{"compound": "CsW4Ni20Cu4Te4", "space_group": "P4/mmm", "method": "r²SCAN+rVV10", "weighted surface energy of the Wulff shape [J/m^2]": 0.69, "percentage of total facet area from the dominant form in the equilibrium morphology [%]": 70, "flatness of the Wulff polyhedron": 4.64, "elongation of the equilibrium crystal shape": 1, "equilibrium morphology sphericity": 0.64, "nanoparticle formation energy (size 5 nm) [eV atom⁻¹]": 0.035}
{"compound": "CsTaW₃Se₂S₆", "space_group": "#194", "method": "r²SCAN+rVV10", "weighted surface energy of the Wulff shape [J/m^2]": 0.54, "elongation of the equilibrium crystal shape": 1}
{"compound": "Bi₄Ge₂Te₅", "space_group": "#166", "method": "r²SCAN+D4", "weighted surface energy of the Wulff shape [J/m^2]": 0.29, "percentage of total facet area from the dominant form in the equilibrium morphology [%]": 51, "flatness of the Wulff polyhedron": 2.47, "elongation of the equilibrium crystal shape": 1, "equilibrium morphology sphericity": 0.80, "nanoparticle formation energy (size 5 nm) [eV atom⁻¹]": -0.030}
{"compound": "LaSiO₂N", "space_group": "#15", "method": "r²SCAN", "weighted surface energy of the Wulff shape [J/m^2]": 1.17, "percentage of total facet area from the dominant form in the equilibrium morphology [%]": 27, "flatness of the Wulff polyhedron": 1.04, "elongation of the equilibrium crystal shape": 1.23, "equilibrium morphology sphericity": 0.92, "nanoparticle formation energy (size 5 nm) [eV atom⁻¹]": -2.736}
{"compound": "La₂OTe₂", "space_group": "#72", "method": "r²SCAN", "weighted surface energy of the Wulff shape [J/m^2]": 0.51, "percentage of total facet area from the dominant form in the equilibrium morphology [%]": 25, "flatness of the Wulff polyhedron": 1.2, "elongation of the equilibrium crystal shape": 1.19, "equilibrium morphology sphericity": 0.92, "nanoparticle formation energy (size 5 nm) [eV atom⁻¹]": -2.429}
{"compound": "MnTiO4", "space_group": "P42/m", "method": "r²SCAN+U", "weighted surface energy of the Wulff shape [J/m^2]": 0.86, "percentage of total facet area from the dominant form in the equilibrium morphology [%]": 48, "flatness of the Wulff polyhedron": 1, "elongation of the equilibrium crystal shape": 1.76, "equilibrium morphology sphericity": 0.89, "nanoparticle formation energy (size 5 nm) [eV atom⁻¹]": -2.428}
{"compound": "Rb3Ti8O8N4", "space_group": "P-3m1", "method": "r²SCAN", "remark": "with most of the surface rearranged", "weighted surface energy of the Wulff shape [J/m^2]": 0.41, "percentage of total facet area from the dominant form in the equilibrium morphology [%]": 65, "flatness of the Wulff polyhedron": 4.07, "elongation of the equilibrium crystal shape": 1, "nanoparticle formation energy (size 5 nm) [eV atom⁻¹]": -2.425}
{"compound": "potassium thiogallate", "space_group": "#122", "system": "face: (0 0 1)", "method": "r²SCAN+rVV10", "weighted surface energy of the Wulff shape [J/m^2]": 0.54, "percentage of total facet area from the dominant form in the equilibrium morphology [%]": 39, "flatness of the Wulff polyhedron": 1, "elongation of the equilibrium crystal shape": 1.14, "equilibrium morphology sphericity": 0.94, "nanoparticle formation energy (size 5 nm) [eV atom⁻¹]": -1.090}